First-principles data

Compound; Case; Functional; Remark; Result
ring opening of adsorbed cyclo[BBB] to adsorbed BBB on Ru(0001); -; RPBE//rev-vdW-DF2; not checked against measurements; surface reaction energy ΔE, each adsorbate in its own cell -0.86 eV
surface reaction SiCl2N(CH3)2* → SiClN(CH3)2* + Cl* on the Si-terminated IrSi(011) surface (axes b < a < c); -; r²SCAN+rVV10//rev-vdW-DF2; not checked against measurements; surface reaction energy ΔE, each adsorbate in its own cell -0.55 eV
AlH2_ads → AlH_ads + H_ads on aluminum-terminated RuAl(100); -; RPBE//rev-vdW-DF2; this method puts whole depositions too far uphill; surface reaction energy ΔE, each adsorbate in its own cell 0.43 eV
CHCHCHCHC* → CHCHCH* + CHC* over the Si-terminated (011) facet of PtSi (b < a < c); -; RPBE//rev-vdW-DF2; "not checked against measurements; the surface itself rearranges"; surface reaction energy ΔE, each adsorbate in its own cell 0.48 eV
the reaction WH(Cp)* → WH* + (Cp)* on W(110); -; rev-vdW-DF2; this method puts whole depositions too far uphill; surface reaction energy ΔE, each adsorbate in its own cell 0.42 eV
H-transfer step from adsorbed CH2COH to the Rh(111) surface, CH2COH* → CHCOH* + H*; -; RPBE//rev-vdW-DF2; not checked against measurements; surface reaction energy ΔE, each adsorbate in its own cell -0.33 eV
SiHF2_ads → SiHF_ads + F_ads on silicon-terminated CoSi2(111); -; optB88-vdW//rev-vdW-DF2; not checked against measurements; surface reaction energy ΔE, each adsorbate in its own cell 0.31 eV
clean Cu(111) surface; "reaction [C3H6Cl2Si]H* + RuO4 → [C3H6Cl2Si]ORuO2(OH)* at a full inhibitor layer of trichloro(propyl)silane (bound by Si(nPr)Cl3 → SiC3H7Cl2* + Cl*; 2.0 per nm²), simulation cell cross-section 1.48 nm²"; rev-vdW-DF2//r²SCAN+rVV10; not checked against measurements; ΔE_rxn (separated reactants → adsorbed products) -0.54 eV
bare anatase TiO2(101); "etch step *TiCl3 + HCl(g) → *TiCl3-Cl + H (on 1 O) (HCl splitting its H-Cl bond; once the site has reacted with 3 HCl), 1.16 nm² cell"; RPBE//r²SCAN+rVV10; "not checked against measurements; other bonds change too; the product isn't quite the equation's"; ΔE_rxn (separated reactants → product) 0.02 eV
MoCl4* + H* -> MoCl3* + HCl* on Mo (110); -; rev-vdW-DF2; this method puts whole depositions too far uphill; surface reaction energy ΔE, each adsorbate in its own cell 2.71 eV
decomposition of adsorbed Ti(N(CH3)2)(NH2) to adsorbed Ti(NH2) and N(CH3)2 species on the N/Ti-terminated (100) surface of TiN; -; optB88-vdW//rev-vdW-DF2; this method puts whole depositions too far uphill; surface reaction energy ΔE, each adsorbate in its own cell 1.72 eV
SiCl2OCH(CH3)2* → CH3CH(CH3)O* + SiCl2* on the Si-terminated C49-TiSi2(021) surface (a < c < b); -; rev-vdW-DF2; not checked against measurements; surface reaction energy ΔE, each adsorbate in its own cell -0.39 eV
the reaction CH3* → CH2* + H* on Ir(111) precovered with 7.8 CH3 per nm²; 1.03 nm² cell; RPBE//rev-vdW-DF2; "not checked against measurements; the layer rearranges into a higher form than its reference, and a lower one may exist; an adsorbed state may be short-lived"; surface reaction energy ΔE, each adsorbate in its own cell 0.15 eV
reaction Mo(N(CH3)2)4* + H* → Mo(N(CH3)2)3* + HN(CH3)2* on Mo/N-terminated β-Mo2N(001); -; RPBE//rev-vdW-DF2; this method puts whole depositions too far uphill; surface reaction energy ΔE, each adsorbate in its own cell -1.99 eV
the reaction SiH4* + Cl* → SiH3* + HCl* on Si-terminated MnP-type RhSi(011) (axes b < a < c); -; r²SCAN+rVV10//rev-vdW-DF2; not checked against measurements; surface reaction energy ΔE, each adsorbate in its own cell 0.33 eV
amorphous Si3N4 with 4.3 NH2 and 4.3 NH per nm²; "reaction RuCpEt(CO)2 → Ru(C5H5)Et(CO)* + CO (RuCpEt(CO)2 = dicarbonyl(cyclopentadienyl)(ethyl)ruthenium) at a full inhibitor layer of acetic acid (bound by AcOH + NH2* → C2H3O2* + NH3; 4.3 per nm²), less one molecule per cell,, 1.16 nm² cell"; ωB97M-V//r²SCAN+rVV10; "not checked against measurements; its edge-sharing tetrahedra may be unusually reactive; one patch of a glass that a learned potential made; the slab has a lower form"; ΔE_rxn (separated reactants → adsorbed products) 0.42 eV
amorphous hydrogenated silicon nitride (SiN:H) with 20 atomic percent hydrogen (simulation cell Si44N62H26); reaction Si-N + HF → Si-F + H-N of one molecule with one Si-N bond, one representative scissile bond (1.76 Å), attacked Si centre bound to 4 N, leaving-group N bound to 1 H and 2 Si at 103° and 121° to the scissile bond; r²SCAN on r²SCAN+rVV10 geometries; "the same calculation in r2SCAN+rVV10 missed its lab check on reaction energies; the glass is a bond-switching model; the attacked bond doesn't fully break"; energy change on reaction, starting from the free gas and the gas-free glass (negative when favoured) 0.23 eV
SiHBr2_ads → SiHBr_ads + Br_ads on silicon-terminated NbSi2(10-12); -; optB88-vdW//rev-vdW-DF2; not checked against measurements; surface reaction energy ΔE, each adsorbate in its own cell -0.71 eV
reaction tmm* → CH2C(CH)CH2* + H* on Al-terminated θ-CuAl2(001); tmm: trimethylenemethane; RPBE//rev-vdW-DF2; "not checked against measurements; the surface itself rearranges"; surface reaction energy ΔE, each adsorbate in its own cell 0.81 eV
amorphous Al2O3 surface bearing 7.2 OH groups per nm²; "reaction O-[C4H12NSi]* + MoCp2H2 → O-MoH(C5H5)2* + [C4H12NSi]H (MoCp2H2 = bis(cyclopentadienyl)dihydridomolybdenum) at a full inhibitor layer of bis(dimethylamino)dimethylsilane (bound by SiMe2(NMe2)2 + H* → SiC4H12N* + C2H7N; 1.8 per nm²), less one molecule per cell,, simulation cell cross-section 1.11 nm²"; rev-vdW-DF2//r²SCAN+rVV10; "not checked against measurements; one patch of a glass that a learned potential made; the slab has a lower form"; "ΔE_rxn (separated reactants → adsorbed products) 1.53 eV; ΔE, separated reactants → separated products 1.70 eV"
H-terminated Si(111) with one H per top-layer Si atom; "etch step (*Si)2SiCl2 + Cl2(g) → (*Si)SiCl3 + *SiCl (Cl2 breaking the Si-Si back bond; once the site has reacted with 1 HCl), 1.15 nm^2 surface supercell"; rev-vdW-DF2//r²SCAN+rVV10; "not checked against measurements; a ligand bridges two atoms, which the equation doesn't show; other bonds change too"; ΔE_rxn (separated reactants → product) -0.75 eV
slab of AlN(0001) passivated with OH on ¾ of its uppermost Al atoms and H2O on the remaining ¼; etch step *Al + *OH + HF(g) → *Al-F + H2O(g) (HF turning OH into H2O), 1.00 nm^2 surface supercell; RPBE//r²SCAN+rVV10; "not checked against measurements; the polar slab has an unscreened field; the surface is metastable, as it has a lower form"; "E_rxn, isolated reactants to isolated products -0.63 eV; reaction energy before product desorption, relative to the separated reactants -0.01 eV; desorption energy of the gaseous reaction product -0.62 eV"
dried amorphous SiO2 surface exposing strained Si sites (free OH density 1.4 nm⁻²); reaction MoOCl4 → MoOCl2* + Cl* + Cl* (in which further bonds part too, opening one of the surface's Si-O bonds), simulation cell cross-section 1.45 nm²; r²SCAN+rVV10; "not checked against measurements; one patch of a glass that a learned potential made; other bonds change too; the slab has a lower form"; ΔE_rxn (separated reactants → adsorbed products) -3.69 eV
Si0.5Ge0.5(100)-(2×1) with its dimer atoms each bearing one F; "etch step (*Ge)SiF3 → *GeF + SiF2(g) (SiF2 leaving; once the site has reacted with 2 F2), initial bond lengths at one Si site: Si–F 1.56, 1.59, 1.59 Å, Si–Ge 2.36 Å, cell area 1.22 nm²"; r²SCAN+rVV10; "this method missed its lab check on desorption; one random arrangement of the alloy; other bonds change too"; reaction energy with the separated products as the final state 3.46 eV